DFT results

1. ZnSrC2O6 (R-3): HSE CBM effective mass 0.88 m_0
2. HfAg2Cs2S4 (C222): rSCAN CBM effective mass 0.38 m_0
3. Rb2Li4PSb (Pmm2): mBJ CBM effective mass 0.35 m_0
4. CaB2Te4 (Cccm): r²SCAN (remark: doubtful: the gap is so narrow that the bands may be inverted) CBM effective mass 0.36 m_0
5. Bi2Al3AgTe2 (P-4m2): r²SCAN CBM effective mass 0.05 m_0
6. MgZn7SSe7 (P3m1): EV93 CBM effective mass 0.17 m_0
7. Ti2HfZn3N6 (C2/m): LAK CBM effective mass 0.77 m_0
8. BiGaO3 (Cm): GGA-PBEsol CBM effective mass 0.37 m_0
9. Cd2Be4SOTe4 (C2): mBJ CBM effective mass 0.30 m_0
10. Zn3BeS4 (I-42m): GLLB-SC CBM effective mass 0.25 m_0
11. PbSrS2 (P4/mmm): r²SCAN CBM effective mass 0.18 m_0
12. PtPdSr2O6 (P312): GGA-PBEsol (remark: doubtful) CBM effective mass 1.65 m_0
13. AuCs4Br3 (Cmmm): r2SCAN+D4 CBM effective mass 0.64 m_0
14. GaInS2Te (Cc): GGA-PBEsol CBM effective mass 0.22 m_0
15. Al6AsN5 (P31m): r²SCAN CBM effective mass 0.29 m_0
16. YHf2TaO8 (I-4m2): HSE (remark: doubtful) CBM effective mass 1.36 m_0